DFT results

CaCuCmO3Cl in P4/nmm
functional: r²SCAN
electron density-of-states effective mass: 2.7 m0
effective density of states for electrons at T = 300 K: 1.1e+20 cm^-3
E(next same-spin CB) − E(lowest CB): 0.00 eV
valence-band hole effective mass: 8.3 m0
hole DOS effective mass: 7.4 m0
valence-band effective DOS at 300 K: 5e+20 cm^-3

spinel Sn3N4 in Fd-3m
functional: r²SCAN
electron density-of-states effective mass: 0.12 m0
effective density of states for electrons at T = 300 K: 1e+18 cm^-3
CB1–CB2 separation: 1.26 eV
valence-band hole effective mass: 2.3 m0
hole DOS effective mass: 15 m0
valence-band effective DOS at 300 K: 1.4e+21 cm^-3

CdZnO2 in I-42d
functional: r²SCAN
electron density-of-states effective mass: 0.095 m0
effective density of states for electrons at T = 300 K: 7.4e+17 cm^-3
CB1–CB2 separation: 4.89 eV
valence-band hole effective mass: 1.6 m0
hole DOS effective mass: 2.1 m0
valence-band effective DOS at 300 K: 7.8e+19 cm^-3

Ba4AlSbO8 in Cmmm
functional: r²SCAN
electron density-of-states effective mass: 0.49 m0
effective density of states for electrons at T = 300 K: 8.6e+18 cm^-3
CB1–CB2 separation: 0.33 eV
valence-band hole effective mass: 1.8 m0
hole DOS effective mass: 5.3 m0
valence-band effective DOS at 300 K: 3.1e+20 cm^-3

Sr2GeS4 in P2_1/m
functional: r²SCAN+rVV10
electron density-of-states effective mass: 1.1 m0
effective density of states for electrons at T = 300 K: 3e+19 cm^-3
CB1–CB2 separation: 0.16 eV
valence-band hole effective mass: 0.84 m0
hole DOS effective mass: 1.6 m0
valence-band effective DOS at 300 K: 4.9e+19 cm^-3

BaNb2O3(PO4)2 in R-3c
functional: r²SCAN
electron density-of-states effective mass: 5.4 m0
effective density of states for electrons at T = 300 K: 3.1e+20 cm^-3
CB1–CB2 separation: 0.00 eV
valence-band hole effective mass: 8.6 m0
hole DOS effective mass: 8.1 m0
valence-band effective DOS at 300 K: 5.8e+20 cm^-3

C13H11CdCl2NO5 in P2_1
functional: r²SCAN+rVV10
electron density-of-states effective mass: 8.8 m0
effective density of states for electrons at T = 300 K: 6.6e+20 cm^-3
CB1–CB2 separation: 0.00 eV
valence-band hole effective mass: 14 m0
hole DOS effective mass: 10 m0
valence-band effective DOS at 300 K: 7.9e+20 cm^-3

ordered TlTe0.5S1.5 in Pnma
functional: r²SCAN+rVV10
electron density-of-states effective mass: 1.5 m0
effective density of states for electrons at T = 300 K: 4.8e+19 cm^-3
CB1–CB2 separation: 0.06 eV
valence-band hole effective mass: 0.73 m0
hole DOS effective mass: 0.90 m0
valence-band effective DOS at 300 K: 2.2e+19 cm^-3

C26H34I2N6Ni in P-1
functional: r²SCAN+rVV10
electron density-of-states effective mass: 7.8 m0
effective density of states for electrons at T = 300 K: 5.4e+20 cm^-3
CB1–CB2 separation: 0.03 eV
valence-band hole effective mass: 41 m0
hole DOS effective mass: 16 m0
valence-band effective DOS at 300 K: 1.5e+21 cm^-3

CuC4ONH7Cl in C2/m
functional: r²SCAN+rVV10
electron density-of-states effective mass: 4.1 m0
effective density of states for electrons at T = 300 K: 2.1e+20 cm^-3
CB1–CB2 separation: 0.24 eV
valence-band hole effective mass: 7.4 m0
hole DOS effective mass: 13 m0
valence-band effective DOS at 300 K: 1.1e+21 cm^-3

ScP3O9 in Cc
functional: r²SCAN
electron density-of-states effective mass: 9.2 m0
effective density of states for electrons at T = 300 K: 7.1e+20 cm^-3
CB1–CB2 separation: 0.00 eV
valence-band hole effective mass: 9.7 m0
hole DOS effective mass: 11 m0
valence-band effective DOS at 300 K: 8.6e+20 cm^-3

CuCo11O16 in P2/m
functional: r²SCAN+U
electron density-of-states effective mass: 5.7 m0
effective density of states for electrons at T = 300 K: 3.4e+20 cm^-3
E(next same-spin CB) − E(lowest CB): 0.04 eV
valence-band hole effective mass: 5.3 m0
hole DOS effective mass: 5.0 m0
valence-band effective DOS at 300 K: 2.8e+20 cm^-3

Ce2Ac2O7 in Fd-3m
functional: r²SCAN
electron density-of-states effective mass: 33 m0
effective density of states for electrons at T = 300 K: 4.7e+21 cm^-3
CB1–CB2 separation: 0.00 eV
valence-band hole effective mass: 5.6 m0
hole DOS effective mass: 15 m0
valence-band effective DOS at 300 K: 1.4e+21 cm^-3

Na4SnSe4 in P-42_1c
functional: r²SCAN+rVV10
electron density-of-states effective mass: 0.29 m0
effective density of states for electrons at T = 300 K: 4e+18 cm^-3
CB1–CB2 separation: 0.18 eV
valence-band hole effective mass: 1.1 m0
hole DOS effective mass: 2.0 m0
valence-band effective DOS at 300 K: 6.9e+19 cm^-3

BaCoNbO5 in C2/c
functional: r²SCAN+U
electron density-of-states effective mass: 10 m0
effective density of states for electrons at T = 300 K: 8.3e+20 cm^-3
E(next same-spin CB) − E(lowest CB): 0.00 eV
valence-band hole effective mass: 4.7 m0
hole DOS effective mass: 7.7 m0
valence-band effective DOS at 300 K: 5.3e+20 cm^-3

CsRb2VO4 in Pmn2_1
functional: r²SCAN
electron density-of-states effective mass: 0.72 m0
effective density of states for electrons at T = 300 K: 1.5e+19 cm^-3
CB1–CB2 separation: 0.31 eV
valence-band hole effective mass: 11 m0
hole DOS effective mass: 12 m0
valence-band effective DOS at 300 K: 1e+21 cm^-3

Cs2NpO2(SO4)2 in P2_1/c
functional: r²SCAN
electron density-of-states effective mass: 18 m0
effective density of states for electrons at T = 300 K: 2e+21 cm^-3
E(next same-spin CB) − E(lowest CB): 0.00 eV
separation between the spin-up and spin-down conduction band minima: 0.30 eV
hole DOS effective mass: 17 m0
valence-band effective DOS at 300 K: 1.8e+21 cm^-3

Ca5Mn4O9 in Cm
functional: r²SCAN+U
electron density-of-states effective mass: 0.41 m0
effective density of states for electrons at T = 300 K: 6.5e+18 cm^-3
E(next same-spin CB) − E(lowest CB): 0.27 eV
valence-band hole effective mass: 13 m0
hole DOS effective mass: 11 m0
valence-band effective DOS at 300 K: 9.3e+20 cm^-3

SrLa3Ni2O8 in Amm2
functional: r²SCAN+U
electron density-of-states effective mass: 3.0 m0
effective density of states for electrons at T = 300 K: 1.3e+20 cm^-3
E(next same-spin CB) − E(lowest CB): 3.16 eV
separation between the spin-up and spin-down conduction band minima: 1.46 eV
valence-band hole effective mass: 0.70 m0
hole DOS effective mass: 2.3 m0

GeO2 in Ama2
functional: r²SCAN
electron density-of-states effective mass: 0.49 m0
effective density of states for electrons at T = 300 K: 8.7e+18 cm^-3
CB1–CB2 separation: 1.63 eV
valence-band hole effective mass: 12 m0
hole DOS effective mass: 9.3 m0
valence-band effective DOS at 300 K: 7.2e+20 cm^-3

CsKTe5 in Cm
functional: r²SCAN+rVV10
electron density-of-states effective mass: 1.3 m0
effective density of states for electrons at T = 300 K: 3.6e+19 cm^-3
CB1–CB2 separation: 0.56 eV
valence-band hole effective mass: 0.37 m0
hole DOS effective mass: 0.42 m0
valence-band effective DOS at 300 K: 6.9e+18 cm^-3

Na2Fe3Cl8 in R-3
functional: r²SCAN+U
electron density-of-states effective mass: 14 m0
effective density of states for electrons at T = 300 K: 1.3e+21 cm^-3
E(next same-spin CB) − E(lowest CB): 0.00 eV
valence-band hole effective mass: 18 m0
hole DOS effective mass: 22 m0
valence-band effective DOS at 300 K: 2.6e+21 cm^-3

Na4CrO5 in I4
functional: r²SCAN
electron density-of-states effective mass: 33 m0
effective density of states for electrons at T = 300 K: 4.7e+21 cm^-3
CB1–CB2 separation: 0.31 eV
valence-band hole effective mass: 19 m0
hole DOS effective mass: 20 m0
valence-band effective DOS at 300 K: 2.3e+21 cm^-3

C14H6N4O7 in P2_1
functional: r²SCAN+rVV10
electron density-of-states effective mass: 9.6 m0
effective density of states for electrons at T = 300 K: 7.5e+20 cm^-3
CB1–CB2 separation: 0.00 eV
valence-band hole effective mass: 36 m0
hole DOS effective mass: 13 m0
valence-band effective DOS at 300 K: 1.2e+21 cm^-3

FeV2O6 in C2/c
functional: r²SCAN+U
electron density-of-states effective mass: 13 m0
effective density of states for electrons at T = 300 K: 1.1e+21 cm^-3
E(next same-spin CB) − E(lowest CB): 0.00 eV
valence-band hole effective mass: 27 m0
hole DOS effective mass: 14 m0
valence-band effective DOS at 300 K: 1.3e+21 cm^-3

K5LiBr6 in C2/m
functional: r²SCAN+rVV10
electron density-of-states effective mass: 0.38 m0
effective density of states for electrons at T = 300 K: 6e+18 cm^-3
CB1–CB2 separation: 1.76 eV
valence-band hole effective mass: 3.2 m0
hole DOS effective mass: 4.2 m0
valence-band effective DOS at 300 K: 2.1e+20 cm^-3

Ag2TiV2S6 in C2/m
functional: r²SCAN
electron density-of-states effective mass: 3.3 m0
effective density of states for electrons at T = 300 K: 1.5e+20 cm^-3
E(next same-spin CB) − E(lowest CB): 0.34 eV
valence-band hole effective mass: 2.6 m0
hole DOS effective mass: 3.9 m0
valence-band effective DOS at 300 K: 2e+20 cm^-3

Fr2SiS4 in C2/m
functional: r²SCAN+rVV10
electron density-of-states effective mass: 3.0 m0
effective density of states for electrons at T = 300 K: 1.3e+20 cm^-3
CB1–CB2 separation: 0.15 eV
valence-band hole effective mass: 1.7 m0
hole DOS effective mass: 3.4 m0
valence-band effective DOS at 300 K: 1.6e+20 cm^-3

AgHg2AlS4 in I-42m
functional: r²SCAN
electron density-of-states effective mass: 0.14 m0
effective density of states for electrons at T = 300 K: 1.4e+18 cm^-3
CB1–CB2 separation: 2.79 eV
valence-band hole effective mass: 1.7 m0
hole DOS effective mass: 5.6 m0
valence-band effective DOS at 300 K: 3.4e+20 cm^-3

C7H7BrO2 in P2_1
functional: r²SCAN+rVV10
electron density-of-states effective mass: 7.3 m0
effective density of states for electrons at T = 300 K: 5e+20 cm^-3
CB1–CB2 separation: 0.00 eV
valence-band hole effective mass: 9.7 m0
hole DOS effective mass: 9.2 m0
valence-band effective DOS at 300 K: 7e+20 cm^-3

Na3Ag3As2 in R-3m
functional: r²SCAN
electron density-of-states effective mass: 0.41 m0
effective density of states for electrons at T = 300 K: 6.6e+18 cm^-3
CB1–CB2 separation: 0.61 eV
valence-band hole effective mass: 0.59 m0
hole DOS effective mass: 1.2 m0
valence-band effective DOS at 300 K: 3.5e+19 cm^-3

CsBeVO4 in Pnma
functional: r²SCAN
electron density-of-states effective mass: 2.9 m0
effective density of states for electrons at T = 300 K: 1.2e+20 cm^-3
CB1–CB2 separation: 0.02 eV
valence-band hole effective mass: 1.9 m0
hole DOS effective mass: 4.7 m0
valence-band effective DOS at 300 K: 2.6e+20 cm^-3